With GFN1-xTB (tight binding), we obtain for TiO2(B) [C2/m, No. 12] ((001) in-plane biaxial strain of +3%) an energy relative to the unstrained cell of 15.69 meV/atom and a mean in-plane stress, positive in tension of 7.143 GPa.

With GFN1-xTB (tight binding), we obtain for trigonal ordered Ge0.25Si0.75C [P3m1, No. 156] ((0001) in-plane biaxial strain of -1.5%) an energy relative to the unstrained cell of 7.808 meV/atom and a mean in-plane stress, positive in tension of -7.388 GPa.

Calculations on rhombohedral Mg3GaAlO6 [R3m, No. 160] (+0.5% uniaxial strain parallel to [0001]) with r2SCAN+rVV10 yield an energy relative to the unstrained cell of 0.201 meV/atom and a uniaxial stress, positive in tension of 1.117 GPa.

Calculations on GaAlN2 [R3m] (+2% biaxial strain in the (11-20) plane) with PET-MAD-S 1.6 (machine-learned potential) yield an energy relative to the unstrained cell of 11.89 meV/atom and a mean in-plane stress, positive in tension of 8.526 GPa.